Calculated properties

[HSEsol] rock-salt zinc monoxide(001) in Fm-3m, No. 225, 4.3 Å thick layer: electron affinity = 3.88 eV [lab value: ZnO (P63mc): electron affinity 4.4 eV]
[PBEsol] B1 zirconium(III) nitride, neutral hydrogen at an interstitial site, 32-atom simulation cell, Zr-rich chemical potentials: formation energy = 1.32 eV